CuGaO3 (C2/m, no. 12) was studied in r²SCAN+rVV10, where its largest atomic moment equals 1.04 μB, its magnetisation equals 0.00 T and its lead of parallel spins over the best other order equals -15 meV per magnetic atom.
K3CrOF5 (P-1, no. 2) was studied in r²SCAN+U, where its largest atomic moment equals 2.40 μB, its magnetisation equals 0.00 T and its lead of parallel spins over the best other order equals -5 meV per magnetic atom.
Within r2SCAN meta-GGA, Fe2GeN3 (Cmc21) is found to have a largest atomic moment of 3.24 μB, a magnetisation of 0.00 T, a size of the spin polarisation at Fermi level of 0.0 % and a lead of parallel spins over the best other order of -276 meV per magnetic atom.
Within r²SCAN+rVV10, Cs2CoCrS4 (C2/m) is found to have a largest atomic moment of 1.88 μB, a magnetisation of 0.00 T and a lead of parallel spins over the best other order of -147 meV per magnetic atom.
Within GGA-PBE, LiVCoGe (F-43m, no. 216) is found to have a largest atomic moment of 1.05 μB, a magnetisation of 0.24 T, a size of the spin polarisation at Fermi level of 100 % and a lead of parallel spins over the best other order of 76 meV per magnetic atom.
Mn2Ni4GaSi (R-3m, no. 166) was studied in r2SCAN meta-GGA, where its largest atomic moment equals 3.59 μB, its magnetisation equals 1.11 T, its size of the spin polarisation at Fermi level equals 35 % and its lead of parallel spins over the best other order equals 83 meV per magnetic atom.
RuVF6 (P-1, no. 2) was studied in r²SCAN+U (remark: the magnetic order is undecided), where its largest atomic moment equals 1.52 μB and its magnetisation equals 0.12 T.
Within r2SCAN meta-GGA, antiperovskite Mn3IrN is found to have a largest atomic moment of 3.18 μB, a magnetisation of 0.00 T, a size of the spin polarisation at Fermi level of 0.0 % and a lead of parallel spins over the best other order of -235.5 meV per magnetic atom.
Li3MnCl6 (C2, no. 5) was studied in r²SCAN+U, where its largest atomic moment equals 3.80 μB, its magnetisation equals 0.23 T and its lead of parallel spins over the best other order equals 0.0 meV per magnetic atom.
Mn2FeSn3 (Cmmm) was studied in r2SCAN meta-GGA, where its largest atomic moment equals 3.32 μB, its magnetisation equals 0.00 T, its size of the spin polarisation at Fermi level equals 0.0 % and its lead of parallel spins over the best other order equals -8 meV per magnetic atom.
Li7NdC2 (P4/mmm, no. 123) was studied in r²SCAN+rVV10 (remark: 4f moments left out), where its largest atomic moment equals 0.03 μB, its magnetisation equals 0.03 T, its size of the spin polarisation at Fermi level equals 1 % and its lead of parallel spins over the best other order equals 31 meV per magnetic atom.
Mn2Fe7Pt3Si8 (Pmmm) was studied in GGA-PBE, where its largest atomic moment equals 3.58 μB, its magnetisation equals 0.00 T, its size of the spin polarisation at Fermi level equals 0.0 % and its lead of parallel spins over the best other order equals -348 meV per magnetic atom.
Within r2SCAN meta-GGA, Co2Ga5Ge (C2/m, no. 12) is found to have a largest atomic moment of 0.16 μB, a magnetisation of 0.03 T, a size of the spin polarisation at Fermi level of 14 % and a lead of parallel spins over the best other order of 0.0 meV per magnetic atom.
Within GGA-PBEsol, HfVFe2 (Fm-3m, no. 225) is found to have a largest atomic moment of 0.70 μB, a magnetisation of 0.20 T, a size of the spin polarisation at Fermi level of 61 % and a lead of parallel spins over the best other order of 6 meV per magnetic atom.
Within GGA-PBE, YFe4Al8 (I4/mmm, no. 139) is found to have a largest atomic moment of 1.45 μB, a magnetisation of 0.00 T, a size of the spin polarisation at Fermi level of 0.0 % and a lead of parallel spins over the best other order of -3 meV per magnetic atom.
Within r2SCAN meta-GGA, Mn2GeRuO6 (R3, no. 146) is found to have a largest atomic moment of 3.93 μB, a magnetisation of 0.89 T and a lead of parallel spins over the best other order of 21 meV per magnetic atom.